DFT results

At the HSE06 on r2SCAN+rVV10 geometries level, a perovskite cell of 8 BaTiO₃ units with 2 of its barium atoms replaced by lead (single quasirandom configuration, fully relaxed at zero pressure) (remark: not checked against measurements) shows an energy relative to 0.75 perovskite BaTiO3 + 0.25 perovskite PbTiO3 of 27.3 meV per formula unit.